Formula; Symmetry; Case; Functional; Result
Co3CuAl2; P4mm, No. 99; (110)-oriented surface, 3.9 Å slab; DFT-r2SCAN; "average nearest-neighbor distance ⟨dNN⟩ 2.382 Å; slab thickness between the outermost nuclei 2.893 Å; shortest interatomic distance d_min 2.285 Å"
ordered Ta0.8Nb0.2; I4/m, No. 87; -; DFT-r2SCAN; V/N 18.0 Å³ per atom
Ga3AlP2Sb2; Pm, No. 6; -; DFT-HSE06; CBM effective mass 0.14 m₀
ZrCoGe; Pnma; (010) surface, 5.8 Å film; WC; DOS within ~0.2 eV of EF 0.770 states/eV per atom
TiIrCoAl; F-43m, No. 216; Pt substitutional on Ir, 1 out of 8; BEEF-vdW; "DOS within ~0.4 eV of EF 0.479 states/eV per atom; total spin moment ms of the cell 8.994 μ_B; largest local magnetic moment (spin contribution) 1.067 μ_B"
MgRuCoSi; F-43m, No. 216; -; DFT-r2SCAN; lattice parameter along the a axis 5.807 Å
In6NP4As; P3m1, No. 156; Ge substitutional on In (site 2 of 6), 1 out of 18; DFT-r2SCAN; "lattice parameter along the a axis 4.089 Å; c lattice constant 20.11 Å; average nearest-neighbor distance at the 4-coordinate dopant site 2.371 Å; relative change in volume per atom -0.630 %"
MoCoNi2; I4/mmm; (100) surface, 3.5 Å film; DFT-r2SCAN; "average nearest-neighbor distance ⟨dNN⟩ 2.340 Å; slab thickness between the outermost nuclei 1.657 Å; shortest interatomic distance d_min 2.271 Å"